DFT results

- BaF6GaNa (P312, trigonal), Cd_Na defect, sublattice concentration 1/6: HSE06 calculated maximum bandgap in the neighbourhood of the Fermi energy 5.815 eV, calculated E_LUMO − E_HOMO 1.278 eV, M_tot per cell 1 μ_B, maximum spin magnetic moment on a single atom 0.305 μ_B